First-principles data

Q: What does DFT-HSE06 give for the rhombohedral BiF6Mo (10-10) surface in No. 148 (4.9 Å film)?
A: The E_vac − E_VBM is 6.34 eV.

Task: estimate the DFT-PBEsol result for the (11-20) surface of BaTiH4 in R-3m (6.9 Å film).
Answer: electronic DOS in a window of about ±0.2 eV centered on the Fermi energy 0.411 states/eV per atom

Q: What does DFT-PBEsol give for a neutral F vacancy (site 3 of 3) in a sheet of MgSb2F8 (33-atom cell) (remark: doubtful)?
A: The E_vac − E_VBM is 4.86 eV.

Q: What does PBEsol+SOC give for monoclinic Co6Cu in No. 12?
A: The calculated Eg is 0.00 eV.

Task: estimate the DFT-r2SCAN result for the monoclinic Br3LiSn (010) surface in No. 11 (4.3 Å film).
Answer: calculated Eg 3.72 eV

Task: estimate the r2SCAN+rVV10 result for a neutral vacant Fr site (VFr) in hexagonal Br3FrMn in No. 194 (30-atom cell) (remark: not the ground state).
Answer: total magnetic moment per cell 29 μ_B and largest single-site spin moment (m_max) 4.487 μ_B

Task: estimate the DFT-r2SCAN result for the hexagonal BrCaHS (11-20) surface in No. 186 (10.8 Å film).
Answer: E_vac − E_VBM 6.34 eV

Task: estimate the HSE12s result for the trigonal Li2N2Ti (11-20) surface in No. 164 (9.1 Å film).
Answer: E_vac − E_VBM 4.33 eV

Q: What does DFT-HSE06 give for a P atom occupying a S lattice site (PS) in orthorhombic silver copper sulfide in No. 63 (1 in 8) (remark: doubtful: it includes the strain energy of another functional's geometry)?
A: The substitution energy E_sub is 1.26 eV.

Task: estimate the SevenNet-l3i5 (machine-learned potential) result for hexagonal GaSn2Y6 in No. 189.
Answer: wavenumber of the lowest-lying optical phonon at the Brillouin zone centre (negative if imaginary) 63.29 cm-1

Q: What does SOGGA give for a neutral Pd-on-Zn antisite in Ti2PdCu2Zn2 in R-3m (28-atom cell, from the pure elements) (remark: doubtful: it includes the strain energy of another functional's geometry)?
A: The ΔEf is -0.09 eV.

Task: estimate the DFT-r2SCAN result for the orthorhombic CdTe2Zn (110) surface in No. 26 (3.8 Å film).
Answer: EA 3.24 eV

Task: estimate the DFT-HSE06 result for a slab model of the (100) surface of MgO4Zn3 (about 11 Å thick, with Sn for the outermost Zn).
Answer: calculated minimum direct energy gap 2.843 eV

Task: estimate the SCAN+rVV10 result for trigonal HfK3O9Ta2 in No. 164.
Answer: electronic DOS in a window of about ±0.4 eV centered on the Fermi energy 0.392 states/eV per atom

Q: What does PBE0 give for monoclinic Ba5S3SeTe in No. 8?
A: The calculated Eg is 3.42 eV.

Q: What does DFT-r2SCAN give for a neutral vacant Al site (VAl) (next to 8 Pt) in tetragonal Al4Pt2RhRu in No. 99 (32-atom cell)?
A: The electronic DOS in a window of about ±0.4 eV centered on the Fermi energy is 0.274 states/eV per atom.

Q: What does SOGGA give for hexagonal AlCa3Na3Sb4 in No. 186?
A: The calculated maximum gap around the Fermi energy is 0.248 eV and the calculated E_gap (HOMO-LUMO) is 0.248 eV.

Q: What does DFT-PBEsol give for monoclinic BMnSi in No. 11?
A: The smallest interatomic separation is 1.789 angstrom.

Task: estimate the DFT-r2SCAN result for monoclinic Al5As3Sb2 in No. 8.
Answer: unit cell dimension a 7.180 angstrom, lattice parameter b 20.83 angstrom and unit-cell parameter c 4.153 angstrom

Q: What does mBEEF give for the orthorhombic LaNi2Zn5 (010) surface in No. 71 (3.6 Å film) (remark: doubtful: it includes the strain energy of another functional's geometry)?
A: The surface energy per unit area is 1.14 J m⁻².

Q: What does SevenNet-l3i5 (machine-learned potential) give for SrCaZrPbO6 in R3?
A: The bulk elastic modulus is 119 GPa.

Q: What does DFT (LDA) give for the hexagonal AsCuSr (11-20) surface in No. 194 (6.3 Å film)?
A: The EA is 3.88 eV.

Q: What does DFT-r2SCAN give for monoclinic InScZr4 in No. 12?
A: The unit cell dimension a is 4.452 angstrom, the lattice parameter b is 14.46 angstrom and the unit-cell parameter c is 4.293 angstrom.

Task: estimate the SevenNet-l3i5 (machine-learned potential) result for a neutral As-on-Ga antisite (AsGa) (site 5 of 5) in trigonal Al3As2Ga5N6 in No. 156 (48-atom cell, from the pure elements) (remark: doubtful: it relaxed to a cell whose proportions differ from the given one's by over 8%).
Answer: ΔEf 1.84 eV

Task: estimate the vdW-DF2 result for orthorhombic IrSiZr in No. 62.
Answer: electronic DOS in a window of about ±0.4 eV centered on the Fermi energy 0.548 states/eV per atom

Task: estimate the PBEsol+DMFT result for cubic AlRuTaV in No. 216.
Answer: largest paramagnetic-state d-shell local moment at long times 2.428 μ_B and maximum equal-time d-shell moment 2.808 μ_B

Task: estimate the TM result for a Se atom occupying a Te lattice site (SeTe) in tetragonal CsRbTe in No. 129 (1 in 8) (remark: doubtful: it includes the strain energy of another functional's geometry).
Answer: substitution energy E_sub -0.15 eV

Task: estimate the r2SCAN+rVV10 result for Mg substituting for In in ZrZnInAl in Pmmm (1 in 8) (remark: doubtful).
Answer: substitution energy E_sub 0.10 eV

Task: estimate the MACE-MPA-0 (machine-learned potential) result for monoclinic Ba4Cu8Se3Te5 in No. 6.
Answer: volume 25.1 Å^3/atom

Task: estimate the DFT-PBEsol result for tetragonal Cd2P4SiSn in No. 82.
Answer: Debye temperature derived from elastic moduli 323.3 K

Task: estimate the PBEsol+DMFT result for rhombohedral C4Cr2NbTa in No. 166.
Answer: largest paramagnetic-state d-shell local moment at long times 1.379 μ_B, maximum equal-time d-shell moment 2.289 μ_B and quasiparticle mass renormalization 3.058

Task: estimate the EV93 result for a neutral vacant Li site (VLi) (8-fold site) in cubic Li9NS3 in No. 221 (52-atom cell).
Answer: calculated maximum gap around the Fermi energy 3.106 eV and calculated E_gap (HOMO-LUMO) 0.000 eV